{"formula": "Sc₃YO", "sg": "Pm3̄m", "case": "under 0.5 GPa pressure", "xc": "DFT (PBEsol)", "electronic density of states near the Fermi level (within about 0.2 eV) [states/eV per atom]": 1.459}
{"formula": "ZrTaC", "sg": "R3m", "xc": "DFT (r2SCAN)", "lowest zone-center optical phonon frequency (negative if imaginary) [cm^-1]": 155.6}